{"formula": "BrHO", "sg": "P212121, orthorhombic", "xc": "r2SCAN+rVV10", "formation energy [eV per atom]": -0.41}
{"formula": "arsenic triselenide (As2Se3)", "sg": "R-3m, rhombohedral", "xc": "rev-vdW-DF2", "formation energy [eV per atom]": -0.12, "lab value": "As2Se3 (phase not stated): formation enthalpy -102.6 kJ/mol"}